DFT results

Crystal	System	Functional	Remark	Integrated spin density summed over all Ca sites [electrons]	Integrated spin density summed over all Hf sites [electrons]	Integrated spin density summed over all O sites [electrons]	Integrated spin density summed over all Si sites [electrons]
monoclinic hafnium dioxide	(Ca(Hf)–Si(Hf)) defect complex, charge state -1, total spin 1/2, approximate point group C1	PBEsol on HSE06 geometries	this charge is never the stable one	0.00	-0.01	1.01	0.00